DFT results

Formula & Space group & System & Functional & Remark & Result \\
\hline
CrPd2Ag & P4/mmm & - & r²SCAN & - & N(E) within ~0.2 eV of EF 0.654 states/eV per atom; Fermi velocity averaged over the Fermi surface 4.180 10⁵ m/s; spin polarisation of the electronic states near the Fermi level 60.76 %; Hill-averaged shear modulus GH 55.41 GPa; E_Hill 146.9 GPa; elastic stiffness coefficient c11 191.9 GPa \\
rhombohedral magnesium indium hafnium oxide (MgIn2HfO6) & R-3 & - & optB88-vdW & - & harmonic mean of the directional hole effective masses 1.669 m₀ \\
tetragonal potassium niobate & - & +5.4% shear strain between [110] and [001] & r²SCAN & doubtful: the cells may differ in a second way, such as a distortion that only some of them made, so their differences needn't come from the stated change & average electron effective mass 0.56 m₀ \\
tetragonal intermetallic LaCo2Zn2 & I4/mmm & - & HSE & doubtful: a missing or small moment may come from starting with too little spin, or none & N(E) within ~0.2 eV of EF 0.562 states/eV per atom; elastic stiffness coefficient c11 78.09 GPa; elastic stiffness coefficient c12 107.6 GPa; elastic stiffness coefficient c13 83.43 GPa; elastic stiffness coefficient c33 159.1 GPa; elastic stiffness coefficient c44 37.62 GPa \\